First-principles data

Q: What does DFT-PBEsol give for BaAl2Ti2O8 in P-3, no. 147?
A: The ΔE_f is -3.12 eV per atom.

Q: What does DFT-PBEsol give for Ga5Al3PSb7 in Pmm2, no. 25?
A: The ΔE_f is -0.14 eV per atom.

Task: estimate the DFT-r2SCAN result for In4Ga3P6Sb in R3m, no. 160.
Answer: ΔE_f -0.35 eV per atom

Q: What does DFT (LDA) give for InB3NP3 in Pm, no. 6 (remark: doubtful: it includes the strain energy of another functional's geometry)?
A: The ΔE_f is -0.07 eV per atom.

Q: What does DFT-PBEsol give for Ta6VCrMn8 in I4/mmm, no. 139?
A: The ΔE_f is -0.20 eV per atom.

Q: What does DFT-HSE06 give for LaTiNbO6 in P-31c, no. 163?
A: The ΔE_f is -3.25 eV per atom.

Q: What does DFT-PBEsol give for LuIn2 in P6/mmm?
A: The ΔE_f is -0.37 eV per atom.

Q: What does DFT-HSE06 give for Na2CuSbS4 in I-42m (remark: doubtful: it includes the strain energy of another functional's geometry)?
A: The ΔE_f is -0.61 eV per atom.

Task: estimate the DFT-r2SCAN result for AgNiI4 in C2, no. 5 (remark: doubtful: it includes the strain energy of another functional's geometry).
Answer: ΔE_f -0.32 eV per atom

Task: estimate the AM05 result for Fe6AlGe2 in P-62m, no. 189 (remark: doubtful: it includes the strain energy of another functional's geometry).
Answer: ΔE_f -0.11 eV per atom

Task: estimate the RPA@r2SCAN result for carbon monoxide (CO) in F-43m, no. 216 (remark: doubtful: it includes the strain energy of another functional's geometry).
Answer: ΔE_f 2.37 eV per atom

Q: What does MACE-MPA-0 (machine-learned potential) give for MgTaCo4Ga2 in P4/mmm, no. 123?
A: The ΔE_f is -0.28 eV per atom.